Gd2Pd2O7 in Fd-3m, neutral O vacancy
functional: HSE06
change in net spin moment caused by a single vacancy: 0.00 μ_B

Ga2CdSe4 in R3
functional: r2SCAN+rVV10
net magnetic moment μ: 0.0 μB per atom

(101)-oriented IrLaSi3 surface in I4mm
functional: r2SCAN
γ_surf: 1.4 J/m²

VRb3O4 in Pnma
functional: r2SCAN
incompressibility: 35 GPa